{"formula": "MgO", "case": "F_O-Sc_Mg complex, most favourable atomic arrangement for each defect charge", "xc": "hybrid DFT (HSE06)", "remark": "the spin is unsure; the supercell may bias an open shell's anisotropy; not checked against measurements", "lowest eigenvalue of the elastic dipole tensor in charge state 0 (positive for lattice expansion) [eV]": 9.4, "second-largest principal component of the elastic dipole tensor for charge state 0 (positive if the defect expands the lattice) [eV]": 12.1, "maximum eigenvalue of the elastic dipole tensor Pij for q = 0 (positive = expansive) [eV]": 19.9}
{"formula": "single Hf adatom at a close-packed step of Nb(110)", "xc": "transition-state theory on r2SCAN+rVV10 with PBEsol's prefactor", "remark": "this method missed its lab check on barriers; the slab's magnetism may be an artefact; the prefactor is assumed, and may be tenfold off", "kex,down per path (T = 25 °C) [s⁻¹]": 9100, "kex,down per path (T = 100 °C) [s⁻¹]": 380000, "kex,down per path (T = 250 °C) [s⁻¹]": 2.6e+07, "kex,down per path (T = 400 °C) [s⁻¹]": 2.8e+08}
{"formula": "surface-bound OH on the (100) facet of rhodium", "case": "1.16 nm² surface supercell", "xc": "optB88-vdW//rev-vdW-DF2", "integral formation energy per adsorbate at 0.9 nm⁻², H₂O(g)/H₂(g) references [eV]": -0.36, "integral formation energy per adsorbate at 3.4 nm⁻², H₂O(g)/H₂(g) references [eV]": -0.59, "integral formation energy per adsorbate at 6.9 nm⁻², H₂O(g)/H₂(g) references [eV]": -0.58, "integral formation energy per adsorbate at 10.3 nm⁻², H₂O(g)/H₂(g) references [eV]": -0.36, "integral formation energy per adsorbate at 12.0 nm⁻², H₂O(g)/H₂(g) references [eV]": -0.28, "integral formation energy per adsorbate at 13.8 nm⁻², H₂O(g)/H₂(g) references [eV]": -0.22}
{"formula": "hydroxylated anatase TiO₂(001) at a terminal OH coverage of 4.7 nm⁻²", "case": "surface Ti atom (bonded to 5 O, and to N of the adsorbate; 1.4 Å below the adsorbate-free surface's top heavy atom) beside intact adsorbed HfCp(NMe2)3, θ = 0.78 nm⁻²", "xc": "PBEsol ΔSCF on r2SCAN+rVV10 geometries", "remark": "its lab check passed, but had no case like this; the real surface's full reconstruction is left out; at best metastable, as a reacted form is lower; less sure, as electrons probably drifted into a level that the hole pulls down; less sure for a transition metal in a compound", "binding energy offset of the titanium 2p3/2 photoemission peak from the substrate's own peak [eV]": -0.22}
{"formula": "reconstructed amorphous Si₃N₄ with NH₂ and NH, plus 3.4 HF per nm²", "case": "recoil ejection of SiF(NH2) from the surface, outward momentum normal to the surface imparted to the entire SiF(NH₂) moiety, attached via 2 Si–N bonds with its Si lying 2.02 Å beneath the topmost atom, 1.16 nm² simulation cell, 0 K", "xc": "DFT (r2SCAN)", "remark": "a learned potential made the glass", "⟨d(Si-N)⟩ to the surface before the kick [angstrom]": 1.70, "pre-kick Si-F bond length in the group [angstrom]": 1.60, "pre-kick Si-N bond length in the group [angstrom]": 1.69, "mean N–H bond distance within the group prior to the kick [angstrom]": 1.02, "Q_Bader(group) before recoil [e]": 1.53, "q_Bader of the kicked Si (before the kick) [e]": 3.14}
{"formula": "C", "sg": "Fd3̄m, No. 227", "case": "Cl_C, net spin moment: 3 μB for charge 0, 2 μB for charge -1", "xc": "HISS", "remark": "the spin is unsure; such values missed their lab check", "vertical transition energy for radiative electron capture, initial charge state 0 [eV]": 0.96, "Franck-Condon photoionization energy for electron release from charge -1 [eV]": 1.94, "vertical optical emission energy, defect to valence band, charge -1 before capture [eV]": 4.08, "E_abs for hole photoemission to the valence band from q = 0 (vertical) [eV]": 5.06}
{"formula": "amorphous-phase CaMgSi₂O₆", "case": "one N2 molecule, at one cell's bottleneck, in a ring of 1 Ca, 1 Mg, 3 Si and 5 O atoms, centred 1.49 Å from the nearest atom of the undisturbed glass, closest contact N to O 2.34 Å", "xc": "r2SCAN+rVV10", "remark": "not checked against measurements; a learned potential made the glass; bonds of the glass change; a lower path may be missing", "activation energy for permeation, from the gas phase to the top of the easiest path through the glass [eV]": 3.25, "diffusion energy barrier ΔE_diff (top of the easiest pathway through the glass, with the lowest-energy site as zero) [eV]": 2.72, "ΔZPE (permeation barrier) [eV]": 0.07}
{"formula": "Ni₂AuSn₄", "sg": "R3̄m, No. 166", "xc": "r2SCAN + spin-orbit coupling", "remark": "not checked against measurements", "ballistic conductance per unit area across the (0001) plane [×10¹⁵ S/m²]": 0.413, "ballistic conductance per unit area across the (101̄0) plane [×10¹⁵ S/m²]": 0.661, "ballistic conductance per unit area across the (112̄0) plane [×10¹⁵ S/m²]": 0.640, "ballistic conductance per unit area across the (101̄1) plane [×10¹⁵ S/m²]": 0.659, "orientation-averaged ballistic conductance per unit area [×10¹⁵ S/m²]": 0.568}
{"formula": "hydroxylated α-Al₂O₃(0001) surface with 15.3 bridging OH groups per nm²", "case": "C atom (bonded to 3 C; 3.8 Å above the adsorbate-free surface's top heavy atom) of intact adsorbed Mg(EtCp)2, θ = 0.73 nm⁻²", "xc": "PBEsol ΔSCF on r2SCAN+rVV10 geometries", "remark": "its lab check passed, but had no case like this; partly dissociated, with a bond stretched by over 18%", "binding energy Eb of the carbon 1s level with respect to the vacuum level of the surface without adsorbates (calibrated to one measured line) [eV]": 286.89}
{"formula": "non-crystalline In–Ga–Zn oxide with [In]:[Ga]:[Zn] = 1:1:2", "case": "O atom (bonded to 2 In and 1 Zn; to 3 In and 1 Zn without the defect; 3.72 Å from the defect) at an O vacancy holding two H (charge 0; as two H on metals; the missing O was bonded to 2 In and 2 Zn; nearest metals Zn at 1.8 Å, In at 2.2 Å, In at 2.4 Å, Zn at 2.6 Å and Ga at 3.3 Å)", "xc": "DFT (r2SCAN)", "remark": "not checked against measurements; a learned potential made the glass; with the core hole its sign may differ", "O 1s XPS binding energy shift (initial-state approximation) referenced to the mean of all O sites in the defect-free film [eV]": 0.36, "defect-induced initial-state shift in the O 1s binding energy of the same atom [eV]": 0.18}
{"formula": "gaseous ScCl3(py)", "case": "name: trichloro(pyridine)scandium", "xc": "PBE0-D3(BJ)//ωB97X-D3(BJ)", "remark": "not checked against measurements", "vertical ionization energy [eV]": 10.07, "IE_ad [eV]": 9.53, "electron affinity at the fixed neutral geometry [eV]": 1.11, "adiabatic electron affinity (AEA) [eV]": 1.56, "vertical electron detachment energy of the anion [eV]": 1.90}
{"formula": "bare In₀.₅Ga₀.₅As(110) surface", "case": "surface Ga atom (bonded to 3 As, and to O of the adsorbate; 0.6 Å below the adsorbate-free surface's top heavy atom) beside intact adsorbed iPrOH, θ = 0.69 nm⁻²", "xc": "r2SCAN on r2SCAN+rVV10 geometries", "remark": "the alloy is an ordered stand-in", "Q_Bader of Ga (ground state) [e]": 0.86, "Ga Bader charge (core-hole state, incl. hole charge) [e]": 0.82}